DFT results

- oxygen vacancy (V_O) close to the interface between amorphous ZrO2 and amorphous Al2O3, 3.0 Å into the amorphous Al2O3 from interface 1, at a site bonded to 3 Al: r²SCAN (remark: one site in one model; shallow levels aren't counted; a lower structure may be missing) energetically favored charge state with the Fermi level at the top of the valence band of amorphous ZrO2 2 e, thermodynamically stable charge state for EF at the a-ZrO2 CBM 0.00 e